[DFT (PBEsol)] AgPdSn (No. 216), constrained to the AgAuSn lattice: bulk elastic modulus = 67 GPa
[EAM (force field)] CoNi₃ (No. 59): bulk elastic modulus = 166 GPa
[r2SCAN meta-GGA] Ba₂BiI (No. 123): bulk elastic modulus = 25 GPa
[EAM (force field)] Ag₅Cu₂Au (No. 38) (remark: doubtful: it relaxed to a cell whose proportions differ from the given one's by over 8%): bulk elastic modulus = 117 GPa
[PET-OMat-S (machine-learned potential)] Pt₇In (No. 225): bulk elastic modulus = 211 GPa
[MACE-MPA-0 (machine-learned potential)] Ce₂CuO₄ (No. 139): bulk elastic modulus = 141 GPa
[PET-OMat-S (machine-learned potential)] Zr₂IrRu₃ (No. 166): bulk elastic modulus = 223 GPa
[SevenNet-l3i5 (machine-learned potential)] TaIrNi2 (P4/mmm), on the lattice of TaCoNi2: bulk elastic modulus = 393 GPa
[PET-OMat-S (machine-learned potential)] H₄MnSb₃NS₆ (No. 146): bulk elastic modulus = 18 GPa
[rev-vdW-DF2] TeOCl₄ (No. 87), constrained to the WOCl₄ lattice: bulk elastic modulus = 27 GPa
[SevenNet-0 (machine-learned potential)] Gd2Pt5Si2 (P4/mmm): bulk elastic modulus = 162 GPa
[MACE-MPA-0 (machine-learned potential)] AlB2-type NbB₂: bulk elastic modulus = 269 GPa